DFT results

Q: What does AM05 give for a (100)-oriented NaAlSi surface in P4/nmm (4.1 Å thick layer)?
A: The ionization potential is 2.88 eV.

Task: estimate the optB88-vdW result for the (100) surface of hafnium dioxide (HfO₂) in P4₂/nmc (7.2 Å thick layer).
Answer: ionization potential 6.16 eV

Task: estimate the DFT-LDA result for a (010)-oriented In₂GaP₂As surface in Imm2 (18.3 Å thick layer).
Answer: ionization potential 5.13 eV

Q: What does r2SCAN meta-GGA give for a (0001)-oriented hexagonal germanium oxide surface (9.6 Å thick layer)?
A: The ionization potential is 8.71 eV.